Q: What does PW91 give for PbSnSi$_{6}$C$_{4}$Ge$_{4}$ (Pm, #6) (remark: doubtful: it includes the strain energy of another functional's geometry)?
A: The formation energy is 0.41 eV per atom.

Task: estimate the MACE-MPA-0 (machine-learned potential) result for a free-standing 2D crystal of 3R-niobium disulfide (1 layer) (remark: doubtful: it includes the strain energy of another functional's geometry).
Answer: formation energy -1.02 eV per atom

Q: What does DFT-r2SCAN give for PdNa$_{2}$H$_{4}$ (I4/mmm, #139)?
A: The formation energy is -0.32 eV per atom.

Task: estimate the PET-OMat-S+D3(BJ) (machine-learned potential) result for BiSbSe2Te (P2/m).
Answer: formation energy -0.25 eV per atom

Q: What does DFT-r2SCAN give for Hf$_{2}$ZrPb$_{3}$O$_{9}$ (Amm2, #38)?
A: The formation energy is -2.82 eV per atom.

Q: What does DFT (LDA) give for AlScInYN$_{4}$ (Cm, #8)?
A: The formation energy is -1.36 eV per atom.

Task: estimate the DFT-r2SCAN result for Ti$_{2}$PbCaO$_{6}$ (Pmm2, #25) (remark: doubtful: it includes the strain energy of another functional's geometry).
Answer: formation energy -3.01 eV per atom

Q: What does optB88-vdW give for a free-standing 2D crystal of Sb$_{2}$Se$_{2}$Te (R3m, #160) (1 layer) (remark: doubtful: it includes the strain energy of another functional's geometry)?
A: The formation energy is -0.16 eV per atom.

Task: estimate the r2SCAN+D3(BJ) result for ZnSnSe$_{2}$ (R3m, #160).
Answer: formation energy -0.50 eV per atom

Q: What does DFT-r2SCAN give for a free-standing 2D crystal of ZrHfP$_{2}$ICl (remark: doubtful: it includes the strain energy of another functional's geometry)?
A: The formation energy is -1.18 eV per atom.

Task: estimate the DFT (LDA) result for a free-standing 2D crystal of Tl$_{2}$PbGeTe$_{2}$ (R3m, #160) (1 layer).
Answer: formation energy 0.07 eV per atom

Task: estimate the DFT-PBE result for SnCdSb$_{2}$ (R3m, #160).
Answer: formation energy 0.00 eV per atom

Q: What does PET-OMat-S (machine-learned potential) give for NaPt2Se3 (P63mc)?
A: The formation energy is -0.58 eV per atom.

Q: What does MACE-MPA-0 (machine-learned potential) give for Al$_{2}$GaYO$_{6}$ (R32, #155)?
A: The formation energy is -2.89 eV per atom.

Q: What does PBE+D3(BJ) give for Zn$_{2}$CdMg$_{3}$O$_{6}$ (P3m1, #156)?
A: The formation energy is -1.97 eV per atom.

Q: What does DFT-PBE give for Sn$_{3}$TiO$_{8}$ (R-3, #148) (remark: doubtful: it includes the strain energy of another functional's geometry)?
A: The formation energy is -1.84 eV per atom.

Q: What does DFT (LDA) give for IrTeSe (Cm, #8) (remark: doubtful: it includes the strain energy of another functional's geometry)?
A: The formation energy is -0.26 eV per atom.

Q: What does DFT (LDA) give for In3NAs2 (P3m1)?
A: The formation energy is 0.01 eV per atom.

Task: estimate the DFT-r2SCAN result for ZrVP (Pnma) (remark: doubtful: it includes the strain energy of another functional's geometry).
Answer: formation energy -1.22 eV per atom

Task: estimate the DFT-r2SCAN result for CdO (cadmium oxide) (F-43m, #216) (remark: doubtful: it includes the strain energy of another functional's geometry).
Answer: formation energy -1.15 eV per atom
Measurements on CdO (Fm-3m) find a formation enthalpy of -259.4 kJ/mol (298 K).

Q: What does DFT-PBE give for ZrO$_{2}$ (zirconia) (P4$_{2}$/nmc, #137) (remark: doubtful: it includes the strain energy of another functional's geometry)?
A: The formation energy is -3.39 eV per atom.
As measured, ZrO2 (monoclinic, P21/c) has a formation enthalpy of -259 kcal/mol (298 K).

Q: What does PET-OMAD-S+D3(BJ) (machine-learned potential) give for SnHfS$_{2}$Se$_{2}$ (P2/m, #10)?
A: The formation energy is -0.93 eV per atom.

Q: What does PBE+D3(BJ) give for a sheet of NbMoReS6 (Cm) (1 layer)?
A: The formation energy is -0.91 eV per atom.

Task: estimate the DFT-r2SCAN result for RuOsB$_{4}$ (Pmm2, #25).
Answer: formation energy -0.28 eV per atom

Q: What does PW91 give for AlSc$_{3}$N$_{4}$ (R-3m, #166) (remark: doubtful: it includes the strain energy of another functional's geometry)?
A: The formation energy is -1.98 eV per atom.

Q: What does DFT (LDA) give for Ge$_{2}$N$_{2}$O (Cmc2$_{1}$, #36)?
A: The formation energy is -0.90 eV per atom.

Task: estimate the DFT-PBE result for NiIrSi$_{2}$ (Pmc2$_{1}$, #26).
Answer: formation energy -0.59 eV per atom

Q: What does DFT (LDA) give for PbSnGe$_{2}$Si$_{2}$ (Cm, #8)?
A: The formation energy is 0.19 eV per atom.

Task: estimate the DFT (LDA) result for TlInSe$_{2}$ (thallium indium diselenide) (I4/mcm, #140).
Answer: formation energy -0.47 eV per atom

Task: estimate the r2SCAN+D3(BJ) result for a free-standing 2D crystal of TiHfSe$_{2}$Te$_{2}$ (Pm, #6) (1 layer).
Answer: formation energy -1.07 eV per atom

Task: estimate the DFT-PBE result for InSr$_{3}$ (Fm-3m, #225).
Answer: formation energy -0.14 eV per atom

Task: estimate the MACE-MPA-0 (machine-learned potential) result for monoclinic CoGe (C2/m).
Answer: formation energy -0.22 eV per atom